DFT results

We ran HSE on hexagonal CaAg2In [P6_3/mmc] (remark: doubtful: it includes the strain energy of another functional's geometry) and found that its formation energy from the elements is -0.31 eV atom⁻¹.

We ran HSE on a neutral Au vacancy defect (14-fold site) in rhombohedral Mg2Au4CuSn [R-3m] (periodic cell with 32 atoms) and found that its DOS within ~0.4 eV of E_F is 0.245 states/eV per atom.